Task: estimate the PET-OMat-S (machine-learned potential) result for HfZr3Ni4Ge4 [Pm].
Answer: bulk elastic modulus 149 GPa

Task: estimate the PET-MAD-S 1.6 (machine-learned potential) result for Hf4C3N [P4/mmm].
Answer: bulk elastic modulus 222 GPa

Q: What does PET-OMat-S (machine-learned potential) give for tetragonal Cu2SiSe4 [No. 121]?
A: The bulk elastic modulus is 36 GPa.

Task: estimate the PET-OMat-S (machine-learned potential) result for monoclinic Au3CuAg10 [No. 6].
Answer: bulk elastic modulus 98 GPa

Q: What does MEAM (force field) give for orthorhombic Pd11V [No. 65]?
A: The bulk elastic modulus is 205 GPa.

Q: What does PET-OMAD-S (machine-learned potential) give for hexagonal Ag7PtPd [No. 174]?
A: The bulk elastic modulus is 132 GPa.

Task: estimate the PET-OMat-S (machine-learned potential) result for Zr5S4 [I4/m].
Answer: bulk elastic modulus 91 GPa

Task: estimate the PBEsol result for cubic GaNa3H6 [No. 225].
Answer: bulk elastic modulus 31 GPa

Task: estimate the PET-OMat-S (machine-learned potential) result for AlInGaTe3 [C2/m].
Answer: bulk elastic modulus 34 GPa

Task: estimate the vdW-DF2 result for Rb2GeClBr3 [Immm].
Answer: bulk elastic modulus 18 GPa

Task: estimate the PBEsol result for CsVN2 [Fd-3m].
Answer: bulk elastic modulus 113 GPa

Task: estimate the r2SCAN result for monoclinic Hg3Mg2CaO6 [No. 12].
Answer: bulk elastic modulus 95 GPa

Task: estimate the MACE-MPA-0 (machine-learned potential) result for SrAuP [I-4m2].
Answer: bulk elastic modulus 59 GPa

Task: estimate the SevenNet-0+D3(BJ) (machine-learned potential) result for monoclinic Sb6SSe3Te5 [No. 8].
Answer: bulk elastic modulus 41 GPa

Q: What does Stillinger-Weber (force field) give for orthorhombic Cd3Se2S [No. 22]?
A: The bulk elastic modulus is 56 GPa.

Q: What does HSE06 give for Ti3AlN [Cmcm]?
A: The bulk elastic modulus is 162 GPa.

Q: What does PBEsol give for KNi2Sb2P2 [Immm]?
A: The bulk elastic modulus is 71 GPa.

Task: estimate the MACE-MPA-0 (machine-learned potential) result for rhombohedral AlScY2O6 [No. 148].
Answer: bulk elastic modulus 143 GPa

Q: What does PET-OMat-S (machine-learned potential) give for La4SSe5 [Immm]?
A: The bulk elastic modulus is 51 GPa.

Task: estimate the PET-OMat-S (machine-learned potential) result for orthorhombic TiZr4C4N [No. 44].
Answer: bulk elastic modulus 223 GPa

Q: What does PBEsol give for trigonal Pd2SrBaP2 [No. 164]?
A: The bulk elastic modulus is 79 GPa.

Task: estimate the PBEsol result for tetragonal NiRuSrSi2 [No. 119].
Answer: bulk elastic modulus 98 GPa

Task: estimate the PBEsol result for orthorhombic IrPTe [No. 31].
Answer: bulk elastic modulus 164 GPa

Q: What does MACE-MPA-0 (machine-learned potential) give for tetragonal PdCo2Fe3 [No. 123]?
A: The bulk elastic modulus is 180 GPa.

Q: What does PET-OMat-S (machine-learned potential) give for monoclinic Zn8Au3 [No. 12]?
A: The bulk elastic modulus is 92 GPa.

Q: What does HSE06 give for cubic SnZnCoRh [No. 216] (remark: doubtful)?
A: The bulk elastic modulus is 141 GPa.

Q: What does r2SCAN give for hexagonal InRuZr6Si [No. 174]?
A: The bulk elastic modulus is 113 GPa.

Q: What does PBEsol give for orthorhombic Al3Co2Fe7 [No. 71]?
A: The bulk elastic modulus is 196 GPa.

Task: estimate the PET-OMat-S (machine-learned potential) result for tetragonal CuCo4Ti5 [No. 123].
Answer: bulk elastic modulus 146 GPa

Q: What does r2SCAN give for tetragonal Pd2Rb3CsH8 [No. 81]?
A: The bulk elastic modulus is 14 GPa.

Q: What does SevenNet-0 (machine-learned potential) give for orthorhombic WVAsP [No. 31]?
A: The bulk elastic modulus is 151 GPa.

Task: estimate the PET-OMat-S (machine-learned potential) result for tetragonal MnMoSc2 [No. 99].
Answer: bulk elastic modulus 83 GPa